Computed values

Task: estimate the PBEsol result for the (001) surface of Co3Si [Cmcm] (5.5 Å film).
Answer: computed electronic band gap 0.00 eV
As measured, bulk Co3Si (phase not stated) has a band gap of 0 eV (metallic, no gap).